Simulation summary

Formula	Space group	Case	Method	Remark	Result
CdI2-type SiS2	P-3m1	at 600 K	r²SCAN+rVV10	-	frequency below which heat is carried (50%) 131 cm-1; frequency below which heat is carried (90%) 290 cm-1
LiSAF (LiSrAlF<sub>6</sub>)	P-31c, trigonal	electrons	HSE06+SOC	-	Seebeck coefficient at 900 K (doping 1e+18 per cm³) -567 μV/K; Seebeck coefficient at 900 K (doping 1e+19 per cm³) -370 μV/K; Seebeck coefficient at 900 K (doping 1e+20 per cm³) -185 μV/K
CuCrHfS<sub>4</sub>	Cm, monoclinic	-	r2SCAN	-	highest phonon frequency 397 cm-1; highest longitudinal phonon frequency at gamma 392 cm-1; mean phonon frequency 215 cm-1; Debye temperature of the mean phonon frequency 413 K; widest phonon gap 0 cm-1; zero point energy 40.0 meV/atom
NbW<sub>6</sub>Mo	P4/mmm, tetragonal	-	r2SCAN	-	plasma energy 6.4 eV; root mean square Fermi speed 0.85 ×10⁶ m/s; states of both spins at Fermi level 0.35 per eV per atom; electron phonon coupling lambda 0.21; transport electron phonon coupling 0.23; phonon energy below which half of the transport coupling lies 21 meV
alpha-VTeO4	P21/c	at 600 K	r²SCAN+U+rVV10	-	lattice thermal conductivity 2.9 W/(m K); isotopically pure lattice thermal conductivity 3.0 W/(m K); lattice thermal conductivity in 100 nm grains 2.4 W/(m K); lattice thermal diffusivity 1.0 mm²/s; isochoric heat capacity 2.92 MJ/(m³ K); heat capacity weighted anharmonic linewidth percent of frequency 3.2
HfO2	Pmn21	at 300 K	r2SCAN	-	lattice thermal conductivity within one 100 nm grain (a) 8.4 W/(m K); lattice thermal conductivity within one 100 nm grain (b) 6.4 W/(m K); lattice thermal conductivity within one 100 nm grain (c) 8.4 W/(m K)
PdPtS<sub>2</sub>	Pmmm, orthorhombic	-	r2SCAN	-	energy above hull 3 meV/atom; cohesive energy 4.43 eV/atom; density 8.08 g/cm³; formation energy with spin-orbit coupling -0.490 eV/atom
fluorite-type PtGa2	Fm-3m	-	PBEsol+SOC	-	phonon energy below which half of the resistivity at 77 K lies 6.3 meV
1T-tin diselenide	P-3m1, trigonal	evaluated at temperature T = 300 K	r²SCAN+rVV10	-	median speed (heat carriers along the best direction) 2.0 km/s; median lifetime (heat carriers along the best direction) 10 ps
zinc indate (ZnIn<sub>2</sub>O<sub>4</sub>)	Pnma, orthorhombic	evaluated at temperature T = 300 K	r2SCAN	-	frequency below which heat is carried in 100 nm grains (50%) 78 cm-1; frequency below which heat is carried in 100 nm grains (90%) 192 cm-1
HgZnTe<sub>2</sub>	Cm, monoclinic	-	HSE06+SOC	-	undoped Seebeck coefficient (best conducting, 600 K) -376 μV/K; undoped Seebeck coefficient (best conducting, 900 K) -256 μV/K; undoped Seebeck coefficient (second, 600 K) -476 μV/K; undoped Seebeck coefficient (second, 900 K) -312 μV/K; undoped Seebeck coefficient (third, 600 K) -479 μV/K; undoped Seebeck coefficient (third, 900 K) -308 μV/K
aluminum monoselenide (AlSe)	P6<sub>3</sub>mc, hexagonal	-	r²SCAN+rVV10 and r²SCAN	-	largest longitudinal e 0.01 C/m²; largest longitudinal d 0.3 pC/N; largest shear d 0.8 pC/N; size of hydrostatic d 0.0 pC/N; largest longitudinal g 4.7 mV m/N; largest thickness coupling k2 0.0 %
Sc<sub>6</sub>WO<sub>12</sub>	R-3, rhombohedral	evaluated at temperature T = 600 K	r2SCAN	-	median free path (heat carriers) 23 nm; median speed (heat carriers) 3.9 km/s; median lifetime (heat carriers) 4.1 ps
β-NaFeO2-type lithium indium diselenide	-	evaluated at temperature T = 300 K	r²SCAN+rVV10	-	cubic forces at classical thermal displacements percent of harmonic 23; four phonon percent of heat carrying phonons scattering 17; tunnelling percent of conductivity 2
KPrPdO<sub>3</sub>	C2/m, monoclinic	electrons	r²SCAN+SOC	The undoped crystal's own electrons and holes change the coefficient by 10 μV/K or more up to 10¹⁸ per cm³ at 600 K and up to 10¹⁹ at 900 K, and the second set's often at heavier doping and lower temperature too. Those values hang on the gap, and on giving electrons and holes the same relaxation time. r2SCAN usually makes a gap too narrow. In the DFT code and without spin-orbit coupling, HSE06 gives these bands a gap of 2.33 eV	Seebeck coefficient at 900 K (doping 1e+18 per cm³) -406 μV/K; Seebeck coefficient at 900 K (doping 1e+19 per cm³) -459 μV/K; Seebeck coefficient at 900 K (doping 1e+20 per cm³) -313 μV/K; Seebeck coefficient at 900 K (doping 1e+21 per cm³) -122 μV/K
AgAlGeTe<sub>4</sub>	I-4, tetragonal	holes	r²SCAN+SOC	The undoped crystal's own electrons and holes change the coefficient by 10 μV/K or more up to 10¹⁸ per cm³ at 600 K and up to 10¹⁹ at 900 K, and the second set's often at heavier doping and lower temperature too. Those values hang on the gap, and on giving electrons and holes the same relaxation time. r2SCAN usually makes a gap too narrow. HSE06 gives these bands a gap of 0.88 eV	Seebeck coefficient at 600 K (doping 1e+18 per cm³) 462 μV/K; Seebeck coefficient at 600 K (doping 1e+19 per cm³) 325 μV/K; Seebeck coefficient at 600 K (doping 1e+20 per cm³) 185 μV/K; Seebeck coefficient at 600 K (doping 1e+21 per cm³) 93 μV/K
Cu<sub>3</sub>TaTeS<sub>3</sub>	R3m, rhombohedral	evaluated at temperature T = 300 K	r2SCAN	-	lattice thermal conductivity 4.3 W/(m K); isotopically pure lattice thermal conductivity 4.4 W/(m K); lattice thermal conductivity in 100 nm grains 2.5 W/(m K); lattice thermal diffusivity 2.5 mm²/s; isochoric heat capacity 1.73 MJ/(m³ K); heat capacity weighted anharmonic linewidth percent of frequency 2.1
Mn<sub>2</sub>(PO<sub>4</sub>)Cl	Pna2<sub>1</sub>, orthorhombic	-	r²SCAN+U	-	highest mode slope 7.8 cm-1/GPa; highest mode Gruneisen parameter 0.56; least Gruneisen parameter of modes from 50 cm-1 -0.8; bulk modulus 77 GPa
K<sub>2</sub>Co(HPO<sub>3</sub>)<sub>2</sub>·2H<sub>2</sub>O	C2/m, monoclinic	-	r²SCAN+U and HSE06	-	static dielectric constant 6.4
Bi<sub>10</sub>Mo<sub>3</sub>O<sub>24</sub>	C2, monoclinic	-	r2SCAN	-	strongest infrared line 832 cm-1; strongest infrared line's intensity 3110 km/mol; total infrared intensity 39201 km/mol; highest polar longitudinal frequency 906 cm-1
CoAs2	Pnnm	electrons	r²SCAN+SOC	The undoped crystal's own electrons and holes change the coefficient by 10 μV/K or more up to 10²¹ per cm³ at 300 K, up to 10²¹ at 600 K and up to 10²¹ at 900 K, and the second set's often at heavier doping and lower temperature too. Those values hang on the overlap, and on giving electrons and holes the same relaxation time. r2SCAN can close a real gap. HSE06 gives these bands no gap	Seebeck coefficient at 600 K (doping 1e+18 per cm³) -15 μV/K; Seebeck coefficient at 600 K (doping 1e+19 per cm³) -15 μV/K; Seebeck coefficient at 600 K (doping 1e+20 per cm³) -15 μV/K; Seebeck coefficient at 600 K (doping 1e+21 per cm³) -14 μV/K
LaMoN<sub>3</sub>	R3c, rhombohedral	-	r2SCAN	-	mean phonon frequency (La) 115 cm-1; mean phonon frequency (Mo) 250 cm-1; mean phonon frequency (N) 469 cm-1
AuSbSe	Cm, monoclinic	-	r²SCAN+rVV10	without LO-TO splitting	highest zone-center phonon frequency 166 cm-1
LiSiON	Pca2<sub>1</sub>, orthorhombic	-	r2SCAN	-	mean on site force constant (Li) 74 N/m; mean on site force constant (Si) 638 N/m; mean on site force constant (O) 296 N/m; mean on site force constant (N) 443 N/m